[optB86b-vdW] bilayer of α-In2Se3 (fourfold side up) on α-In2Se3 (fourfold side down) in AbBcA CaBbC stacking, stacking listed bottom to top, anions in uppercase (remark: not checked against measurements): valence band maximum relative to the vacuum above = -5.215 eV, conduction band minimum relative to the vacuum above = -4.678 eV
[rev-vdW-DF2 with spin-orbit coupling] a 5-layer stack of BN in Ab Bc Cb Ac Ca stacking, sites lettered from the bottom, anions in capitals (remark: not checked against measurements): valence band maximum relative to the vacuum above (at 0.95 of the way from Γ to K) = -6.040 eV, share of the valence band maximum on layer 1 from the bottom = 0.00 %, share of the valence band maximum on layer 2 from the bottom = 0.00 %, share of the valence band maximum on layer 3 from the bottom = 0.00 %, share of the valence band maximum on layer 4 from the bottom = 37 %, share of the valence band maximum on layer 5 from the bottom = 63 %